Simulation summary

| Compound | Symmetry | System | Functional | Optical gap (first bright exciton, SOC-corrected) [eV] |
|---|---|---|---|---|
| tetragonal Bi1 Hf1 O8 Ti2 | P-42m, tetragonal | gap: G0W0 | derived from HSE06, and from the Bethe-Salpeter equation (on r2SCAN's bands, from G0W0's gap), with any spin-orbit correction | 1.16 |
| monoclinic Li1 O2 Sb1 | P21/c, monoclinic | gap: G0W0 | derived from HSE06, and from the Bethe-Salpeter equation (on r2SCAN's bands, from G0W0's gap), with any spin-orbit correction | 4.44 |
| monoclinic Dy2O3 | C2/m | - | derived from HSE06, and from the Bethe-Salpeter equation (on r2SCAN's bands, from G0W0's gap), with any spin-orbit correction | 5.96 |
| Ba3WO6 | Fm-3m | - | derived from HSE06, and from the Bethe-Salpeter equation (on r2SCAN's bands, from G0W0's gap), with any spin-orbit correction | 3.94 |